Simulation summary

At the optB88-vdW level, a (11-20)-oriented surface of La₂GaAl₂Ge (P-6m2) (4.3 Å slab) shows an electron work function of 3.28 eV.
According to r²SCAN, a (10-10)-oriented surface of NiAs-type palladium monotelluride (7.2 Å slab) has an electron work function of 4.87 eV.
According to r²SCAN+rVV10, a (11-20)-oriented surface of CoNi₃Cu₂ (P3m1) (3.7 Å slab) has an electron work function of 4.38 eV.
At the HISS level, the (110) surface of LiNbOsSn (F-43m) (13.4 Å film) (remark: doubtful) shows an electron work function of 3.93 eV.
According to r²SCAN, a (10-10)-oriented surface of NbMo₂ (P-3m1) (3.9 Å slab) has an electron work function of 3.94 eV.
According to HSE, a (110)-oriented surface of MgRhSb (F-43m) (10.9 Å slab) has an electron work function of 4.21 eV.
At the AM05 level, a (110)-oriented surface of La₄PdAg₃ (P4/mmm) (7.9 Å slab) shows an electron work function of 2.23 eV.
According to GGA-PBEsol, a (10-11)-oriented surface of Y₄SeS₂ (R-3m) (13.3 Å slab) has an electron work function of 3.53 eV.
At the r²SCAN level, a (100)-oriented surface of InGa₃ (I4/mmm) (4.1 Å slab) (remark: doubtful) shows an electron work function of 4.12 eV.
At the GGA-PBEsol level, a (11-20)-oriented surface of TaAlN₂ (P3m1) (9.3 Å slab) shows an electron work function of 3.47 eV.
At the r²SCAN level, a (10-10)-oriented surface of Co₂NiGa₃ (P-3m1) (10.5 Å slab) (remark: doubtful) shows an electron work function of 4.62 eV.
At the r²SCAN+rVV10 level, a (100)-oriented surface of YGe (Pnma) (15.8 Å slab) shows an electron work function of 2.51 eV.
At the DFT-LDA level, a (10-11)-oriented surface of W₇Cr₆ (R-3m) (12.4 Å slab) shows an electron work function of 4.29 eV.
At the r²SCAN level, a (001)-oriented surface of IrSiTe (P2₁/c) (14.5 Å slab) shows an electron work function of 4.63 eV.
According to HSE, a (100)-oriented surface of Ti₃CuGa₃ (C2/m) (9.8 Å slab) has an electron work function of 3.78 eV.
According to HSE, a (10-10)-oriented surface of Sr₃RhIn₃Sn₂ (P-62m) (6.7 Å slab) has an electron work function of 3.49 eV.
According to GGA-PBEsol, a (0001)-oriented surface of VSn₂ (P6₂22) (4.9 Å slab) has an electron work function of 4.19 eV.
According to optPBE-vdW, the (001) surface of Ta5Ru6Pt (Immm) (12.7 Å film) has an electron work function of 4.84 eV.
At the r²SCAN level, a (001)-oriented surface of CaAgGe₂ (Pnma) (11.1 Å slab) shows an electron work function of 3.94 eV.
According to HSE, a (110) thin film of MgPtIn (thickness ≈ 11 Å, Pb substituted for the outermost In) has an electron work function of 4.02 eV.
At the GGA-PBEsol level, a (101)-oriented surface of Fe₄CoGa (P4/mmm) (10.8 Å slab) shows an electron work function of 4.24 eV.
At the GGA-PBEsol level, a two-dimensional structure of Hf₂Ti₂VSe₁₀ shows an electron work function of 5.39 eV.
According to GGA-PBEsol, a (110)-oriented surface of PdNi₂Al₃ (P4/mmm) (4.1 Å slab) has an electron work function of 4.85 eV.
At the r²SCAN level, a (010)-oriented surface of Ta₁₁Nb (Cmmm) (20.9 Å slab) shows an electron work function of 4.85 eV.
According to r²SCAN+D3(BJ), a (010)-oriented surface of YWB₄ (Pbam) (17.4 Å slab) has an electron work function of 4.34 eV.
According to SCAN+rVV10, a (0001)-oriented surface of Au₆GeBi₂ (P-3m1) (5.8 Å slab) has an electron work function of 4.98 eV.
At the GGA-PBEsol level, a (10-10)-oriented surface of Ca₆PdBi₂ (P-62m) (14.5 Å slab) shows an electron work function of 2.91 eV.
According to r²SCAN+rVV10, a (010)-oriented surface of Ge₂Si₂C (Cm) (5.4 Å slab) has an electron work function of 5.22 eV.
According to r²SCAN, a (10-10)-oriented surface of LaPdHg (P-62m) (20.0 Å slab) has an electron work function of 3.12 eV.
According to GGA-PBEsol, a (100)-oriented surface of TlSe-type InGaSe₂ (12.2 Å slab) has an electron work function of 4.96 eV.
At the vdW-DF-C09 level, a (001)-oriented surface of V₁₁Ir (Immm) (6.2 Å slab) shows an electron work function of 4.46 eV.
According to HISS, a two-dimensional structure of silicon monotelluride (R-3m) (1-layer-thick film) has an electron work function of 3.75 eV.